Formula & System & Theory & Remark & Result \\
\hline
one adsorbed tantalum atom at a step with a triangular microfacet (B type) on the (0001) surface of ruthenium & - & transition-state theory on r2SCAN+rVV10 with PBEsol's prefactor & this method missed its lab check on barriers; the program warned about an electronic state; the slab's magnetism may be an artefact; the prefactor is assumed, and may be tenfold off & step-down hop rate per path at 25 °C 10000 s⁻¹; step-down hop rate per path at 100 °C 480000 s⁻¹; step-down hop rate per path at 250 °C 3.9e+07 s⁻¹; step-down hop rate per path at 400 °C 4.4e+08 s⁻¹ \\
monoclinic gallia & C$_\text{O}$–Si$_\text{Ga}$ complex, charge 0, spin 1/2, on the Ga site with 4 O at a mean 1.84 Å and the O site with 3 Ga at a mean 1.87 Å, about C1 symmetry, nucleus: O with 1 Si at 1.68 Å and 2 Ga at 2.05 to 2.15 Å, 2.81 Å from the atom with the most spin & r2SCAN on HSE06 geometries & in a test radical the isotropic part was over 25% off the all-electron value & isotropic ¹⁷O hyperfine constant A$_{iso}$ -8.25 MHz; ¹⁷O anisotropic hfi parameter (A∥ − a)/2 -2.70 MHz \\
the gas-phase ion-pair formation e⁻ + PH(NMe2) → PH⁻ + NMe2⁺ (rearranged) + e⁻ & - & CCSD(T)//ωB97X-D3(BJ) & not checked against measurements & thermodynamic threshold energy at 0 K 7.67 eV \\
thermal ALD of ZrSi2 on Si-terminated ZrSi2(021) (axes c < a < b) from ZrCp2Cl2, then Si2H6 & doses: 10 Pa for 2 s then 100 Pa for 10 s, with 5 s purges & a mean-field microkinetic model on rev-vdW-DF2 (worse than guessing on published processes) & this model missed its lab check; the model has no sink for the precursor's carbon, so any that stays limits growth; no growth of ZrSi2, with solid SiC favoured; that may be false, as this functional puts deposition too far uphill & net areal density of Si atoms added per cycle at 400 °C 0.00 atoms/nm²; net areal density of Zr atoms added per cycle at 400 °C 0.00 atoms/nm² \\